When BeCsBrCl2 (space group Cc) (+1.2% uniaxial strain along [100]) is calculated with r2SCANh, the calculated direct band gap is 6.513 eV. When GaHgCuTe3 (space group Cm) is calculated with B3PW91, the calculated direct band gap is 0.751 eV.